DFT results

A gain peak (mostly the N-H stretch of hydrogen-bonded NH bonded to two Si) in the infrared difference spectrum (after less before, reacting groups only, field normal to the surface, 20 cm-1 line width) of the step N-H* + SiPh(OMe)3 → N-SiPh(OMe)2* + MeOH on (0001) surface of β-Si3N4 bearing 6.0 NH2 and 6.0 NH per square nanometer (cell covering 1.5 square nanometres) was studied in r²SCAN+rVV10 (remark: not checked against measurements; the product may have lower forms), where its IR intensity gain per cell, expressed as a single line of equal peak height equals 65 km/mol.
Within r²SCAN+rVV10, a gain peak (mostly the free N-H stretch of weakly hydrogen-bonded NH2 bonded to Hf and Si) in the infrared difference spectrum (after less before, reacting groups only, field normal to the surface, 20 cm-1 line width) of the step N-H* + HfCl4 → N-HfCl3* + HCl on α-cristobalite SiO2(101) surface with 4.9 NH2/nm² (cell covering 1.6 square nanometres) (remark: not checked against measurements; one of several forms of this termination; the product may have lower forms) is found to have an IR intensity gain per cell, expressed as a single line of equal peak height of 10 km/mol.
Within r²SCAN+rVV10, a gain peak (mostly the antisymmetric deformation of CH3 bonded to N; the lower in wavenumber of 2 such) in the infrared difference spectrum (after less before, reacting groups only, field normal to the surface, 20 cm-1 line width) of the step SiMe2(NMe2)2 → SiMe2(NMe2)* + NMe2* on bare α-Al2O3(0001) (1.4 nm² cell) (remark: not checked against measurements; other bonds also changed, which the equation doesn't show; the product may have lower forms) is found to have an IR intensity gain per cell, expressed as a single line of equal peak height of 5.7 km/mol.
Within r²SCAN+rVV10, a gain peak (mostly the symmetric Si-H stretch of SiH2 bonded to C and Ge) in the infrared difference spectrum (after less before, reacting groups only, field normal to the surface, 20 cm-1 line width) of the step SiH3CH3(g) → SiH2CH3* + H* (at neighbouring atoms of two dimers in one row (bare Si and bare Ge)) on clean Si(001)-2×1 (2.4 nm² cell) (remark: not checked against measurements; the product may have lower forms) is found to have an IR intensity gain per cell, expressed as a single line of equal peak height of 30 km/mol.
Within r²SCAN+rVV10, a gain peak (mostly the rock of CH3 bonded to N; the higher in wavenumber of 2 such) in the infrared difference spectrum (after less before, reacting groups only, field normal to the surface, 20 cm-1 line width) of the step Ti(NMe2)4 → Ti(NMe2)3* + NMe2* on bare Ir(111) (1.0 nm² cell) (remark: not checked against measurements; the product may have lower forms) is found to have an IR intensity gain per cell, expressed as a single line of equal peak height of 7.3 km/mol.